When Sr4Ca4Ti3Ge5O24 (I4_1/a) is calculated with HSE06 hybrid DFT, the theoretical bandgap energy is 3.91 eV.
When CuGa2RhS5 (P2_1/m) is calculated with r²SCAN+rVV10, the volume per atom is 18.9 A^3/atom.
We ran r²SCAN+rVV10 on AlNbMoO7 (Cm) and found that its heat of formation is -2.61 eV atom⁻¹.
When Cs2ZnSiS4 (C2) is calculated with r2SCAN meta-GGA, the heat of formation is -1.26 eV atom⁻¹.
When PdGa2Se4 (C2/m) is calculated with r²SCAN+rVV10, the heat of formation is -0.59 eV atom⁻¹.
When YSn2TaN4 (C2/c) is calculated with r²SCAN+rVV10, the heat of formation is -0.68 eV atom⁻¹.
We ran r²SCAN+rVV10 on GaC (P6/mmm) and found that its density is 5.01 g cm⁻³, its energy relative to competing phases is 252 meV/atom, its cohesive energy of the solid is 5.12 eV atom⁻¹ and its D(E_F) is 0.23 per eV per atom.
When La2BN3 (Pmmn) is calculated with the learned potential PET-MAD, at its own relaxed structure and not DFT's, the mean atomic volume of the MLFF-optimized structure is 15.85 A^3/atom, the formation energy ΔE_f with structures relaxed and evaluated by a machine-learned interatomic potential is -1.496 eV atom⁻¹ and the ΔE_MLIP vs. competing phases (all phases MLIP-relaxed) is 89 meV/atom.
When Cu2Cd3O5 (P2_1/c) is calculated with r²SCAN+U, the theoretical bandgap energy is 0.00 eV.
When AgPO2F2 (Pnma) (no spin) is calculated with r²SCAN+rVV10, the heat of formation is -2.05 eV atom⁻¹.
When Hf4NiB (C2/m) is calculated with r2SCAN meta-GGA, the heat of formation is -0.41 eV atom⁻¹.
We ran r²SCAN+rVV10 on LaYNi2Te5 (C2) and found that its heat of formation is -1.01 eV atom⁻¹.
We ran r2SCAN meta-GGA on Sm2YCuO5 (P-6m2) (remark: 4f moments left out) and found that its magnetic moment per atom is 0.00 μB per atom.
We ran r²SCAN+rVV10 on Ti2V3P5 (Cmcm) and found that its heat of formation is -1.07 eV atom⁻¹.
We ran r²SCAN+U on CuCdO2 (I4_1/a) and found that its heat of formation is -0.96 eV atom⁻¹.
We ran DFT-LDA on V2NiIn5 (P4/mbm) and found that its magnetic moment per atom is 0.00 μB per atom.
We ran r2SCAN meta-GGA on BaSO4 (P-43m) and found that its heat of formation is -2.29 eV atom⁻¹. In experiments on BaSO4 (barite, Pnma), the formation enthalpy is -1468.3 kJ/mol (298 K).
When PtGaAl (R-3m) is calculated with r2SCAN meta-GGA, the volume per atom is 17.2 A^3/atom.
When In3AsS6 (Cm) is calculated with r²SCAN+rVV10, the heat of formation is -0.59 eV atom⁻¹.
When NaAgF2 (P3m1) is calculated with r2SCAN meta-GGA, the volume per atom is 14.1 A^3/atom.
When Sr6Ni3O11 (Immm) is calculated with r2SCAN meta-GGA, the density is 5.49 g cm⁻³, the energy relative to competing phases is 15 meV/atom, the cohesive energy of the solid is 5.08 eV atom⁻¹ and the D(E_F) is 0.16 per eV per atom.
When Hf4Zr3N (P6322) is calculated with r2SCAN meta-GGA, the magnetic moment per atom is 0.00 μB per atom.
When Ba2Sr5Ta4V2O21 (R32) is calculated with r2SCAN meta-GGA, the bulk modulus is 147 GPa.
When Tl2Hg3Te4 (P21) is calculated with r²SCAN+rVV10, the heat of formation is -0.20 eV atom⁻¹.
We ran r2SCAN meta-GGA on V7Mn8Ge (Pm-3m) and found that its maximum atomic magnetic moment μ_max is 2.87 μB, its net magnetization is 0.29 T and its magnitude of the spin polarization at the Fermi level is 53 %.
When Mn2IrO4(O2) (Pm) is calculated with r²SCAN+U, the heat of formation is -1.09 eV atom⁻¹.
When NbV7Te8 (P-3m1) is calculated with r²SCAN+rVV10, the bulk modulus is 71 GPa.
We ran r2SCAN meta-GGA on Hf2IrCu (Fm-3m) and found that its volume per atom is 17.1 A^3/atom.
When Sr5GeP2 (I-4) is calculated with r2SCAN meta-GGA, the heat of formation is -0.96 eV atom⁻¹.
When ScVO3 (Pnma) is calculated with r²SCANh, the heat of formation is -3.33 eV atom⁻¹.
We ran HSE06 hybrid DFT on V2TcO7 (Pa-3) and found that its maximum atomic magnetic moment μ_max is 1.60 μB, its net magnetization is 0.00 T and its energy change from FM to the most stable non-FM ordering is -40 meV per magnetic atom.
When the (101) In3Ti2S8 surface (Imm2) is calculated with r2SCAN meta-GGA, the surface formation energy is 0.25 J m-2.